Formula & Functional & Remark & Excess energy of Co on a substitutional site over the most favorable Co configuration there [eV] & Energy difference between the Co interstitial or interstitialcy and the most stable state of Co there [eV] \\
\hline
volume diffusion of Co in BCC Nb & r²SCAN & this method missed its lab check & 0.00 & 2.03 \\